At the DFT-PBEsol level, Ba2ZrSnO6 in P4/mmm shows a min. optical phonon freq. at Γ (imag. as negative) of 82.32 cm^-1, a direction-averaged optical dielectric constant of 4.701, a mean long-wavelength refractive index of 2.168 and a Δn (n_e − n_o) of -0.006. According to DFT-PBEsol, HfZr₂N₃ (hafnium zirconium nitride) in Cm (+1.2% uniaxial strain along [001]) has a density of electronic states g(E) within roughly 0.4 eV on either side of the Fermi level of 0.256 states/eV per atom, a strain energy of 1.797 meV per atom and a uniaxial stress (+ tensile, − compressive) of 4.132 GPa.